Crystal & Symmetry & System & Functional & Remark & Result \\
\hline
abstraction reaction Al(CH$_{3}$)$_{2}$Cl + GeH$_{3}$ → Al(CH$_{3}$)$_{2}$ + GeH$_{3}$Cl in the gas phase & - & - & ωB97X-D3(BJ) & - & Hirshfeld atomic charge of aluminum in product 1 0.37 e; distance between the newly bonded Ge and Cl atoms in the second product 2.15 Å; Mayer bond order (MBO) of the newly formed Ge–Cl bond in the second product 1.01; partial atomic charge of germanium in the second product (Hirshfeld method) 0.33 e \\
amorphous In-Zn mixed oxide with a molar In-to-Zn ratio of 1:3 & - & Zn atom (bonded to 4 O at 1.88 to 1.96 Å), defect-free, quenched sample 6 & HSE06 on r2SCAN geometries & such values missed their lab check; a learned potential made the glass; the sign means little, as η is near 1 & ⁶⁷Zn quadrupolar coupling constant C_Q -15.3 MHz \\
the aqueous cleavage of the Si-N bond of Si(NHSiH3)2(OH)-NHSiH3 (a cluster model of silicon nitride) by acetic acid & - & 3 further explicit waters, etchant at 1 mol/L, an alternative to the lowest path found, associative path & ωB97M-V/C-PCM//B3LYP-D4 & this method missed its lab check; ωB97M-V's Si-N barriers are far below those from measured etch rates & maximum Gibbs energy rise from the reactants or any minimum to a later transition state at 25 °C 75.1 kJ/mol \\
Al$_{2}$Pt & Fm-3m & vacancy-mediated bismuth diffusion, on Al's site, paired with a vacancy of Al & r2SCAN & - & QTAIM (Bader) net atomic charge of Bi at the saddle point 0.33 e; local magnetic moment on Bi in the transition state 0 μ_B; saddle-point relaxation volume 8.1 Å³; nearest bismuth-platinum distance at the transition state 2.69 Å; nearest bismuth-aluminum distance at the transition state 3.02 Å \\
β-PbF2(111) & - & ligand transfer F* + AlCl(CH3)2 → Cl* + AlF(CH3)2, which hands Cl to a top Pb atom (originally bonded to 7 F), 1.35 nm² cell & r2SCAN+rVV10 & - & zero-point energy correction to the pre-reaction adsorption energy 0.04 eV \\
amorphous In-Ga mixed oxide with a molar In-to-Ga ratio of 1:5 & - & O atom (bonded to 1 In and 2 Ga; to 2 In and 2 Ga without the defect; 2.25 Å from the defect) at an O vacancy (charge +2; the missing O was bonded to 4 Ga; nearest metals Ga at 2.2 Å, Ga at 2.3 Å, Ga at 3.1 Å, Ga at 3.1 Å and Ga at 3.1 Å) & LAK on r2SCAN geometries & such values missed their lab check; a learned potential made the glass; includes a lasting rearrangement of the glass & nuclear quadrupole coupling constant C_Q of ¹⁷O 5.18 MHz \\
reaction Mo(CH2CHCH2)Cp(CO)2* + O* → Mo(cyclo[CCHCHCHCH])(CH2CHCH2)(CO)2* + OH* on Mo(110) precovered with 4.6 O per nm² & - & 1.75 nm² cell & rev-vdW-DF2 & the barrier may be too high, as the path starts above the reactants' lowest state & C-H bond length in the transition state (breaking bond) 1.45 Å; hydrogen-oxygen distance in the activated complex (bond being formed) 1.20 Å; TS imaginary mode frequency with a frozen slab (absolute value) 1262 1/cm; Bader charge on the adsorbate in the transition state (net) -3.79 e; change in forward activation energy on including zero-point energy -0.17 eV \\
the reaction SiCl4* → SiCl3* + Cl* on Co/Si-terminated CoSi(100) precovered with 3.4 PF3 per nm² & - & 1.17 nm² cell & harmonic transition-state theory on rev-vdW-DF2 & this method missed its lab check on clean surfaces' barriers; DFT didn't follow the whole path; may be too fast, as any rise to the separated fragments isn't counted & lg(k$_{fwd}$/s⁻¹) at 200 °C 7.0; lg(k$_{fwd}$/s⁻¹) at 300 °C 7.8; lg(k$_{fwd}$/s⁻¹) at 400 °C 8.4 \\
near-interfacial V_O (H added) in Si$_{4}$O$_{5}$N$_{2}$/Si(001) & - & 4.7 Å into the amorphous Si4O5N2 from interface 1 & HISS & one site in one model; one charge is only metastable; its depth differs with its charge; the same calculation in HSE06 missed its lab check & (0/-1) charge transition level above the Si VBM 1.95 eV \\
ordered Hf$_{0.5}$Zr$_{0.5}$O$_{2}$ & Pc & $\mathrm{Mg_{Hf}}$–$\mathrm{W_{Hf}}$ complex, polar orthorhombic phase, Hf and Zr in alternate (001) planes, charge -1, spin 1/2, about C1 symmetry, nucleus: Hf with 7 O at 2.03 to 2.26 Å, 3.81 Å from the atom with the most spin & r2SCAN on HSE06 geometries & - & Voronoi atomic spin population ρ 0.003 electrons \\
polar o-phase HfO$_{2}$ (Pca2_1) doped with Mg on 3.12% of cation sites, with 1.56% of the O sites vacant for charge compensation and a further 3.12% vacant uncompensated & - & stress-free, one quasi-random Hf31MgO61 cell, single domain, axis 1 the long one and 3 along the polarization as counted from fluorite & r2SCAN & not checked against measurements & piezoelectric coefficient d$_{33}$ -2.1 pm/V; piezoelectric coefficient d$_{31}$ -3.3 pm/V; piezoelectric coefficient d$_{32}$ -1.6 pm/V; piezoelectric coefficient d$_{15}$ -3.5 pm/V; piezoelectric coefficient d$_{24}$ 6.5 pm/V; film piezoelectric modulus d33,f under substrate clamping, along c -3.56 pm/V \\
a-In–Ga–Zn–O with cation ratio In:Ga:Zn = 5:1:6 & - & Zn atom (neighbours O at 1.91, 1.95 and 2.00 Å; H at 1.71 Å; nearest metal Ga at 2.82 Å; 1.71 Å from the defect) at an O vacancy holding one H (charge -1; as H on metal; the missing O was bonded to 2 In and 2 Zn; nearest metals Zn at 1.8 Å, In at 1.9 Å, In at 1.9 Å, Zn at 2.5 Å and Zn at 3.1 Å) & LAK ΔSCF on r2SCAN geometries & not checked against measurements; a learned potential made the glass; the structure isn't a minimum in HSE06; metals trap two of the electrons, and in HSE06 such forms are almost never as stable as charge +1; without the cell's charged background, about 0.2 eV higher per unit of positive charge & Zn 2p chemical shift in binding energy, referenced to the average of all Zn sites in the defect-free film 0.44 eV \\
NiSi & Pnma & point defect $\mathrm{O_{i}}$, most stable site, O taken from H2O with release of H2 & RPBE on rescaled r2SCAN geometries & not checked against measurements & E$_{sol}$ (no ZPE) 2.71 eV; solution energy E$_{sol}$ with r²SCAN ZPE 2.51 eV \\
amorphous HfO$_{2}$ film on amorphous InGaZnO$_{4}$ & - & interstitial H (charge +1; 5.8 Å into the amorphous InGaZnO4 from the interface; nearest its centre are H at 0.0 Å, O at 1.0 Å and O at 1.8 Å) in a stack & PBEsol on HSE06 geometries & atoms' shifts narrowly missed their lab check; one small model of the interface & defect-induced initial-state O 1s core-level shift for one atom 1.0 Å from the defect center 1.65 eV; defect-induced initial-state O 1s core-level shift for one atom 1.8 Å from the defect center 0.50 eV; defect-induced initial-state Zn 2p core-level shift for one atom 2.4 Å from the defect center 0.55 eV; defect-induced initial-state Ga 2p core-level shift for one atom 2.5 Å from the defect center 0.27 eV; initial-state In 3d BE shift due to the defect for the atom with the lower of 2 distinct values 2.8 Å from its center 0.43 eV; initial-state In 3d BE shift due to the defect for the atom with the higher of 2 distinct values 2.8 Å from its center 0.56 eV \\
amorphous In-Zn mixed oxide with a molar In-to-Zn ratio of 1:5 & - & O atom (bonded to 1 In and 3 Zn; 3.18 Å from the defect) at an O vacancy holding one H (charge +1; as H on metal; the missing O was bonded to 2 In and 1 Zn; nearest metals Zn at 2.0 Å, In at 2.1 Å, In at 2.5 Å, Zn at 2.8 Å and Zn at 3.2 Å) & r2SCAN & such values missed their lab check; a learned potential made the glass & nuclear quadrupole coupling constant C_Q of ¹⁷O 2.68 MHz; quadrupole asymmetry parameter η 0.32 \\
ZnO(10-10) (wurtzite, clean surface) & - & C atom (in C2H5Zn; bonded to 3 H and C) of the adsorbed product of the step ZnEt2 → ZnEt* + Et*, coverage 0.75 per nm² & HSE06 ΔSCF on r2SCAN+rVV10 geometries & not checked against measurements; the product may have lower forms & C 1s BE shift relative to C bonded to 3 H and C in isolated gas-phase DEZ -0.29 eV \\
gas-phase reaction Ta(CH$_{3}$O)$_{5}$ + HCOOH → Ta(CH$_{3}$O)$_{4}$(HCOO) + CH$_{3}$OH & - & - & ωB97X-D3(BJ) & - & S(products) − S(reactants) at 298 K and 1 bar -18.9 J/(mol K); ZPE contribution to the enthalpy of reaction 0.5 kJ/mol \\
rutile O$_{2}$Ti & P4$_{2}$/mnm & point defect $\mathrm{Cr_{Ti}}$, charge +1, spin 1/2, about C1 symmetry, nucleus: Ti with 6 O at 1.92 to 2.00 Å, 2.96 Å from the atom with the most spin & HSE06 & hardly checked against measurements for such a metal & A$_{iso}$(⁴⁷Ti) -7.21 MHz; axial component of the ⁴⁷Ti hyperfine tensor, (A∥ − a$_{iso}$)/2 -0.59 MHz \\
adsorbed WBr5 reacting with adsorbed Si to give adsorbed WBr4 plus adsorbed SiBr on the Si-terminated (112) surface of tetragonal WSi2 precovered with 14.5 Si per nm² & - & cell cross-section 1.24 nm^2 & harmonic transition-state theory on r2SCAN+rVV10//rev-vdW-DF2 & the same calculation in rev-vdW-DF2 missed its lab check on clean surfaces' barriers; it may split as it lands; the surface itself rearranges; the search may have missed a lower arrangement of the layer; only an estimate, as no saddle converged; may be too fast, as any rise to the separated fragments isn't counted & lg(k$_{f}$/s⁻¹) at 200 °C, site-normalised, unit coverages -3.7; lg(k$_{f}$/s⁻¹) at 300 °C, site-normalised, unit coverages -0.9; lg(k$_{f}$/s⁻¹) at 400 °C, site-normalised, unit coverages 1.1 \\
SiHI$_{2}$ adsorbed on Ni-terminated δ-Ni$_{2}$Si(100) (axes b < a < c) precovered with 5.7 Cl per nm² & - & 1.05 nm² cell & RPBE//rev-vdW-DF2 & the same calculation in rev-vdW-DF2 missed its lab check on clean surfaces; an adsorbed state may be short-lived & change in adsorbate binding energy from the clean surface (positive = weakened, negative = strengthened) 1.12 eV \\
a-SiO$_{2}$ with a surface fluorine concentration of 4.1 at./nm² & - & etch step (*O)3SiF + HF(g) + NH3(g) → (*O)2SiF2 + *OH + NH3(g) (HF breaking the Si-O back bond, with NH3 as the proton's relay), at the Si that starts bonded to F at 1.56, O at 1.61, O at 1.62 and O at 1.64 Å, whose 1.64 Å bond breaks, 1.45 nm² cell & HSE06-D3(BJ)//r2SCAN+rVV10 with a CCSD(T) cluster correction & r2SCAN+rVV10 missed its lab check on barriers; one patch of a glass that a learned potential made; one site of one small amorphous model; the surface is metastable, as it has a lower form & E(TS) − E(adsorbed reactants) 0.43 eV; barrier height relative to the separated reactants -0.65 eV; reverse barrier height measured from the adsorbed product state 1.27 eV; overall barrier height (greatest energy of any state above any preceding one, desorption steps included) 0.75 eV \\
amorphous In-Ga-Zn oxide (In:Ga:Zn = 3:2:1) & - & Ga atom (bonded to 4 O at 1.81 to 1.90 Å), defect-free, quenched sample 3 & HSE06 on r2SCAN geometries & such values missed their lab check; a learned potential made the glass; the sign means little, as η is near 1 & ⁷¹Ga quadrupole coupling C_Q (eQV_zz/h) -14.2 MHz \\
BP (F-43m) with S on 6.25% of the P sites (2.7×10²¹ cm⁻³) & - & periodic array of neutral dopants, at the undoped r2SCAN lattice, no spin-orbit coupling & r2SCAN & not checked against measurements & no. of mobile electrons per dopant atom 1 \\
cassiterite (O$_{2}$Sn) & - & $\mathrm{N_{O}}$–$\mathrm{Zn_{Sn}}$ complex, in its lowest form at each charge & HSE06 & not checked against measurements & defect relaxation volume for q = 0 3.6 Å³ \\